{"compound": "β-Ga2O3", "system": "Ga_i, ground-state structure at each charge state q", "method": "r²SCAN", "remark": "not checked against measurements", "transition level above valence band (+3/+1) [eV]": 2.64, "pressure coefficient of the transition level's height above the valence band (+3/+1) [meV/GPa]": 11, "pressure coefficient of the transition level's depth below the conduction band (+3/+1) [meV/GPa]": 34}
{"compound": "Ta2O5 with an amorphous structure", "system": "reaction Ta-O + H2 → Ta-H + H-O of one molecule with one Ta-O bond, scission of a representative 1.95 Å bond, with 6 O around the attacked tantalum and 2 Ta subtending 145° at the leaving oxygen", "method": "r²SCAN on r²SCAN+rVV10 geometries", "remark": "barely checked against measurements; a learned potential made the glass; other bonds change too; probably about 0.2 eV too low, to judge by coupled cluster on molecules; the search is unsure in glasses with a metal; reducing the cations instead may be far more favourable; the attacked bond doesn't fully break; a higher saddle may lie on the way; the search may have missed a lower form", "transition-state energy (relative to the free gas and the empty glass) [eV]": 1.60, "activation barrier (from the molecule's lowest state beside the bond) [eV]": 0.69}
{"compound": "low-density amorphous InGaZnO4 (4.75 g/cm³)", "system": "O atom (bonded to 1 In, 1 Ga and 1 Zn; 3.91 Å from the defect) at interstitial H (charge +1; as a hydroxyl; nearest metals Zn at 2.4 Å, Ga at 2.5 Å, Zn at 2.7 Å, Zn at 3.3 Å and Zn at 3.3 Å)", "method": "r²SCAN", "remark": "such values missed their lab check; a learned potential made the glass; includes a lasting rearrangement of the glass", "quadrupole coupling C_Q of ¹⁷O [MHz]": 6.18, "field-gradient asymmetry η": 0.33}
{"compound": "m-HfO2", "system": "La_Hf–H_i pair, charge -1, spin 1/2, about C1 symmetry, nucleus: Hf with 7 O at 2.07 to 2.27 Å, 3.15 Å from the atom with the most spin", "method": "PBEsol on HSE06 geometries", "remark": "this charge is never the stable one", "net spin on the atom (in its Voronoi cell) [electrons]": 0.160}
{"compound": "gaseous Ti(NH2)(NMe2)2", "system": "name: amidobis(dimethylamido)titanium", "method": "PBE0-D3(BJ)//ωB97X-D3(BJ)", "remark": "not checked against measurements", "vertical ionization energy [eV]": 5.94, "adiabatic ionization energy [eV]": 5.81}
{"compound": "an adlayer of CH3C on Si-terminated tetragonal WSi2(112)", "system": "1.24 nm² cell", "method": "rev-vdW-DF2", "remark": "not checked against measurements; the surface itself rearranges; a forced packing, past saturation", "mean formation energy per adsorbate (9.6 per nm², against CH4(g) and H2(g)) [eV]": 2.29}
{"compound": "reaction RuF3* → RuF2* + F* on Ru/Si-terminated CsCl-type RuSi(110)", "method": "harmonic transition-state theory on r²SCAN+rVV10//rev-vdW-DF2", "remark": "the same calculation in rev-vdW-DF2 missed its lab check on barriers", "log10 of the forward rate constant in s⁻¹ (200 °C)": 8.5, "log10 of the forward rate constant in s⁻¹ (300 °C)": 9.3, "log10 of the forward rate constant in s⁻¹ (400 °C)": 9.9, "log10 of the backward rate constant in s⁻¹ (300 °C, per site at unit coverages)": 5.7}
{"compound": "boron-doped HfO2 in the polar Pca2_1 phase, B on 6.25% of cation sites with compensating V_O on 1.56% of O sites", "system": "no applied stress, Hf30B2O63 quasirandom supercell (one configuration), homogeneous reversal via polar-spacer layer interchange", "method": "GGA-PBEsol", "remark": "not checked against measurements; another path to the same state is lower", "switching barrier [meV per formula unit]": 80.8}
{"compound": "self-trapped hole center in the peroxide configuration (q = +2) in amorphous In-Ga-Zn oxide (1:1:4 cation ratio)", "system": "in the few-Å vicinity of a VBM O atom, initially threefold coordinated by Zn (1.87, 1.94, 1.96 Å)", "method": "DD-PBE0", "remark": "a learned potential made the glass; not checked against measurements, and a related check on crystals missed; one site in one model", "transition level below conduction band (+2/0) [eV]": 1.73, "transition level above valence band (+2/0) [eV]": 1.57}
{"compound": "GaAl3P4", "space_group": "P-43m", "system": "Bi on P's site, an ordered alloy", "method": "HSE", "distance from the Bi atom to its nearest neighbour, Al (charge +1) [Å]": 2.64, "displacement of the Bi atom from the lattice site (charge +1) [Å]": 0.10, "distance from the Bi atom to its nearest neighbour, Al (charge 0) [Å]": 2.60, "displacement of the Bi atom from the lattice site (charge 0) [Å]": 0.03}
{"compound": "Se vacancy near the interface of amorphous HfO2 on monolayer WSe2", "system": "depth 1.6 Å in the WSe2 monolayer from interface 2, 3 W neighbours", "method": "HSE06+D3(BJ)", "remark": "one site in one model; this method missed its lab check", "effective correlation energy U (charge -1) [eV]": 0.52}
{"compound": "substitutional Pt on one Si site 4.6 Å below the Si-terminated NiSi2(111) surface", "method": "rev-vdW-DF2", "remark": "this method missed its lab check on pure metals", "substitution energy (Pt taken from solid Pt, Si returned to solid Si) [eV]": -0.64}
{"compound": "Ge", "space_group": "Fd-3m", "system": "Ti on Ge's site at the intrinsic stacking fault on (111), charge 0", "method": "r²SCAN (VASP)", "remark": "not checked against measurements", "segregation energy (on the site nearest the fault plane, negative if bound) [eV]": -0.177, "change in the fault energy per 1% of sites (estimated for a dilute random solution) [mJ/m²]": -7.5}
{"compound": "ordered inverse spinel Zn2SnO4", "space_group": "P4122", "system": "Bi_Zn, 4c Wyckoff site, 4 O neighbors, mean distance 1.99 Å", "method": "HSE", "remark": "a further charge may be stable; a charge may not be stable; the carriers may be the host's own", "highest stable charge [e]": 3}
{"compound": "cyclopentadienyl adlayer on Si-terminated TaSi2(10-12)", "system": "2.04 nm² of surface per periodic cell", "method": "rev-vdW-DF2", "remark": "not checked against measurements; a forced packing, past saturation", "mean formation energy per adsorbate (5.9 per nm², against CH4(g) and H2(g)) [eV]": 6.33}
{"compound": "gadolinium-doped ZrO2 in the polar Pca2_1 phase, Gd on 12.5% of cation sites with compensating V_O on 3.12% of O sites", "system": "biaxially strained (0%) (111) film, one Zr28Gd4O62 special quasi-random supercell, monodomain state, direction 1 the long axis and direction 3 the polar axis, with P measured from fluorite", "method": "r²SCAN", "remark": "not checked against measurements; a more distorted form of the stress-free polar phase is lower; functionals disagree widely", "piezoelectric constant e33 [C/m²]": -0.80}
{"compound": "elementary step Ir(CH2CHCH2)2(CH2CHCH)* + * → Ir(CH2CHCH2)2* + CH2CHCH* on Ir(111)", "method": "harmonic transition-state theory on rev-vdW-DF2", "remark": "this method missed its lab check on barriers", "log10 of the forward rate constant in s⁻¹ (200 °C)": 9.1, "log10 of the forward rate constant in s⁻¹ (300 °C)": 10.0, "log10 of the forward rate constant in s⁻¹ (400 °C)": 10.6, "log10 of the backward rate constant in s⁻¹ (300 °C, per site at unit coverages)": 4.5}
{"compound": "Ru(PhEt)(chd) adsorbed on Ru(0001) precovered with 0.6 PhEt per nm²", "system": "1.59 nm² cell, PhEt: ethylbenzene, chd: 1,3-cyclohexadiene", "method": "optB88-vdW//rev-vdW-DF2", "remark": "the same calculation in rev-vdW-DF2 missed its lab check on clean surfaces", "adsorption energy (negative if bound) [eV]": -1.62, "change in adsorption energy from the clean surface (positive if weaker) [eV]": 0.23}
{"compound": "decomposition of adsorbed SiClF3 to adsorbed SiClF2 and adsorbed F on the silicon-terminated (10-11) face of hexagonal MoSi2", "method": "RPBE//rev-vdW-DF2", "energy of the transition state relative to the gas-phase reactant [eV]": 1.28}
{"compound": "Si0.5Ge0.5(100)-2×1 with one H saturating the dangling bond of each dimer atom", "system": "etch step (*Ge)(*GeH)(*Si)SiH + H(g) → (*GeH)(*Si)SiH2 + *Ge• (H• breaking the Si-Ge back bond, from the Si side), at a site with one Si that starts bonded to H at 1.49, Si at 2.36, Ge at 2.40 and Ge at 2.45 Å, whose 2.40 Å bond breaks, 1.22 nm² cell", "method": "r²SCAN+rVV10", "remark": "one random arrangement of the alloy", "zero-point correction to the reaction energy (from the separated reactants to the product) [eV]": 0.19}
{"compound": "substitutional ruthenium on an tantalum site in a-Ta50C25N25", "system": "arithmetic mean over sites", "method": "PBEsol on r²SCAN geometries", "remark": "not checked against measurements; a learned potential made the glass", "substitution energy (against bulk Ru and bulk Ta) [eV]": 1.33}
{"compound": "*Si2H6 → *SiH3SiH2 + *H on Rh(111) predosed with chlorine to 6.0 atoms nm⁻²", "system": "1.01 nm² of surface per periodic cell", "method": "r²SCAN+rVV10//rev-vdW-DF2", "remark": "not checked against measurements; it may split as it lands; a bond is so stretched that an adsorbate may be little more than its pieces; an adsorbed state may be short-lived; the slab's lower magnetic state isn't used", "reaction energy (each species adsorbed separately) [eV]": -3.54}
{"compound": "ZnO", "system": "Sn_Zn–V_O pair, charge +2, atom: O with 3 Zn at 2.03 to 2.04 Å and 1 Sn at 2.06 Å, 2.1 Å from the defect", "method": "PBEsol ΔSCF on r²SCAN geometries", "remark": "such values missed their lab check", "core-level O 1s binding-energy shift (relative to the perfect crystal) [eV]": 1.08}
{"compound": "SiO2(101) (α-cristobalite, single SiOH: 4.9 nm⁻²)", "system": "C atom (in C3H9OSi; bonded to 3 H and O) of the adsorbed product of the step O-SiMe3* + H2O2 → O-SiMe2(OMe)* + H2O (earlier: SiMe3(NMe2) binds at O-H and loses NMe2 as HNMe2), at a coverage of 0.61/nm²", "method": "r²SCAN ΔSCF on r²SCAN+rVV10 geometries", "remark": "its lab check passed, but had no case like this; the product may have lower forms", "core-level C 1s binding energy (from the vacuum level of the adsorbate-free surface, calibrated to one measured line) [eV]": 292.22}